DFT results

Mg3CdO4 (space group Pm-3m) by PET-MAD-S 1.6 (machine-learned potential) -> shear modulus (Hill average) 94.46 GPa, Young's modulus (Hill average) 235.4 GPa, energy of mixing from CdO and MgO in the Fm-3m structure 129.7 meV/atom, Poisson's ratio (Hill average) 0.246, longitudinal speed of sound in a polycrystal 7.565 km/s, transverse speed of sound in a polycrystal 4.391 km/s
SnSi3 (space group P2/m) by LDA (remark: doubtful: the gap is so narrow that the bands may be crossed or inverted) -> calculated smallest direct gap 0.192 eV
Li2ZrTeO6 (space group R3), Vac_Zr[0] defect, 40-atom cell, from the pure elements by PBE -> formation energy 15.59 eV
vulcanite cupric telluride, 2D form, 2 layers by r2SCAN+D3(BJ) -> density of states within about 0.2 eV of the Fermi level 0.354 states/eV per atom
InGa5P6 (space group P3m1), Al_Ga defect (site 3 of 5), 1 in 15 by PET-OMat-S (machine-learned potential) -> substitution energy -0.43 eV
PtSSe (space group C2/m), sheet, 3 layers by rev-vdW-DF2 -> ionization potential 5.36 eV
NaLiNb2O6 (space group R3), neutral Li vacancy, 40-atom cell by LDA -> calculated widest gap near the Fermi level 2.907 eV, calculated gap between filled and empty levels 0.000 eV
YSc2Al3N6 (space group Cm) by MACE-MPA-0 (machine-learned potential) -> highest zone-centre vibration of the computed cell 698.2 cm⁻¹
BiSbTe3 (space group C2/m) by PBE+D3(BJ) -> lattice constant a 7.499 Å, lattice constant b 4.329 Å, lattice constant c 20.19 Å
hexagonal niobium disilicide, As_Si defect, 5.56% As by PBEsol -> density of states within about 0.4 eV of the Fermi level 0.329 states/eV per atom
tungsten mononitride (space group P6_3/mmc) by r2SCAN -> lattice constant a 2.839 Å, lattice constant c 11.58 Å
GeBi4Te7 (space group P-3m1), Vac_Bi[0] defect (site 2 of 2), 36-atom cell by rev-vdW-DF2 (remark: doubtful: the moment doesn't fit the electron count, so bands are partly filled on this k-mesh) -> net spin moment of the cell 1.376 μB, largest spin moment on one atom 0.169 μB
Al2PAs (space group P3m1), (11-20) surface, 5.9 Å film by PBEsol -> ionization potential 5.58 eV
Cr3Ir (space group Pm-3n), Ru_Ir defect, 25% Ru by rev-vdW-DF2 -> density of states within about 0.4 eV of the Fermi level 1.377 states/eV per atom
CaYAgGe (space group C2/m) by MACE-MPA-0 (machine-learned potential) -> formation energy -0.50 eV/atom
γ-MoC (space group P-6m2), (11-20) surface, 5.8 Å film by r2SCAN -> density of states within about 0.2 eV of the Fermi level 0.522 states/eV per atom